DFT results

Crystal	Space group	Case	Method	Remark	Result
Ti2MgB6	P6/mmm, hexagonal	-	PET-MAD-S 1.6 (machine-learned potential)	-	C44 183.0 GPa; ν_VRH 0.082; polycrystalline longitudinal sound velocity 10.42 km/s; transverse sound velocity vt of the polycrystalline aggregate 7.034 km/s; θD from elastic constants 1112 K
Sr2SbSnP	P21/m, monoclinic	-	rev-vdW-DF2	-	calculated band-gap energy 0.30 eV
In4AuAg	P4/mmm, tetragonal	-	DFT-LDA	-	DOS near EF (about ±0.4 eV) 0.321 states/eV per atom; E_mix (ref. AuIn2 and AgIn2, both Fm-3m) 0.215 meV atom⁻¹
Cu2NiMn	I4/mmm, tetragonal	on the lattice of MnPtCu2	SevenNet-0 (machine-learned potential)	-	softest optical mode frequency at q = 0 (negative if unstable) 102.1 cm^-1
AgCd2GaO4	Pmn21	-	r2SCAN meta-GGA	-	formation energy -1.27 eV per atom
PS2	C2, monoclinic	-	rVV10	-	softest optical mode frequency at q = 0 (negative if unstable) 35.67 cm^-1
ordered IrGa0.5Al0.5	P4/mmm, tetragonal	-	r2SCAN meta-GGA	-	DOS near EF (about ±0.2 eV) 0.342 states/eV per atom; mean carrier speed at the Fermi energy 3.608 10⁵ m/s; direction-averaged Drude plasma frequency 4.614 eV; basal-plane Drude plasma energy ħω_p 4.748 eV; free-carrier plasma energy in the c direction 4.336 eV; product of resistivity and electron mean free path, averaged over directions 20.28 10⁻¹⁶ Ω m²
In3Co2Mn	P4/mmm, tetragonal	-	GGA-PBEsol	-	net magnetization 0.42 μ_B/atom
VTa5	Cmmm, orthorhombic	+0.75% biaxial strain in the (010) plane	SevenNet-l3i5 (machine-learned potential)	-	softest optical mode frequency at q = 0 (negative if unstable) 69.06 cm^-1
InCuLa4	P4/mmm, tetragonal	-	GGA-PBEsol	doubtful	DOS near EF (about ±0.2 eV) 1.340 states/eV per atom
Zr3Si5	P-62m, hexagonal	-	r2SCAN meta-GGA	-	formation energy -0.59 eV per atom
SnGe3S2Se2	R3m	-0.5% biaxial strain in the (0001) plane	r2SCAN meta-GGA	doubtful: it relaxed to a cell whose proportions differ from the given one's by over 8%; without LO-TO splitting	highest optical phonon frequency at Γ 276 cm^-1
CaLaCuGa	F-43m	-	r2SCAN meta-GGA	-	DOS near EF (about ±0.2 eV) 0.638 states/eV per atom; mean carrier speed at the Fermi energy 4.562 10⁵ m/s
LaIrGe	P63/mmc	-	r2SCAN meta-GGA	-	(ρλ)_c 15.32 10⁻¹⁶ Ω m²
K2NaH2F	Cmcm	-	GGA-PBEsol	-	formation energy -1.02 eV per atom
CuLuMgP2	P3m1, trigonal	-	r2SCAN meta-GGA	-	softest optical mode frequency at q = 0 (negative if unstable) 87.56 cm^-1; mean phonon thermal conductivity κph at a temperature of 300 K 2.339 W/mK; lattice thermal conductivity perpendicular to the c axis at 300 K 2.932 W/mK; c-axis lattice thermal conductivity at 300 K 1.154 W/mK; mean phonon thermal conductivity κph at 300 K, excluding phonon-isotope scattering 2.353 W/mK